With HISS, we obtain for PNO2F6 (C2/m) (at 2 GPa) a theoretical band gap of 7.1 eV.
Calculations on CaMg5Se6 (#12) (at 4 GPa) with PET-MAD-S 1.6 (machine-learned potential) yield a volume of 20 Å³ per atom.
With MS-PBEl, we obtain for Sn3PtS7Te (#160) a theoretical smallest direct gap of 0.655 eV.
With PBEsol, we obtain for MgZnNa2F6 (#225) a lowest optical phonon at the zone centre (negative if imaginary) of -127.7 cm⁻¹, a mean electronic relative permittivity of 2.084, a long-wavelength refractive index (mean over directions) of 1.444 and a birefringence (extraordinary less ordinary index) of 0.000.
With r2SCAN, we obtain for delafossite RhPdO2 (-3% uniaxial strain along [11-20]) a density of states within about 0.2 eV of the Fermi level of 0.143 states/eV per atom, an energy relative to the unstrained cell of 5.105 meV/atom and a uniaxial stress, positive in tension of -4.776 GPa.
With PET-OMat-S (machine-learned potential), we obtain for In4BAs4Sb (#160) an elastic constant C44 of 20.97 GPa, a Poisson's ratio (Hill average) of 0.359, a Vickers hardness (empirical estimate) of 2.284 GPa, a longitudinal speed of sound in a polycrystal of 3.597 km/s, a transverse speed of sound in a polycrystal of 1.685 km/s and an elastic Debye temperature of 186.5 K.
With OFR2, we obtain for TiNbRu6 (P4/mmm) an energy of formation of -0.2 eV per atom.
Calculations on PdNiIn2 (#225) with r2SCAN yield a lattice constant a of 6.408 Å, a density of 9.965 g/cm³ and a mean distance to the nearest neighbour of 2.775 Å.